MgZr2 (R-3m)
functional: DFT-r2SCAN
cell volume per atom: 23.5 Å³/atom

Bi2GeTeO8 (P-1)
functional: DFT-HSE06
calculated energy gap: 4.16 eV

WSeS (Cm)
functional: r2SCAN+rVV10
density ρ: 8.39 g/cm3
energy above the lowest-energy combination of other phases: 1 meV/atom
atomization energy per atom: 5.49 eV atom⁻¹

Ag2Bi4WO10 (Pc)
functional: DFT-HSE06
calculated direct gap Eg^dir: 2.29 eV